Calculations on BrCs2F [P4/mmm, No. 123] with SCAN yield a volume per atom of 31.6 A^3/atom.
With DFT (PBE), we obtain for ReV2WZr2 [C2/m, No. 12] (applied [010]–[100] shear of +4.5%) a D(E) averaged from about 0.2 eV below to about 0.2 eV above E_F of 0.791 states/eV per atom.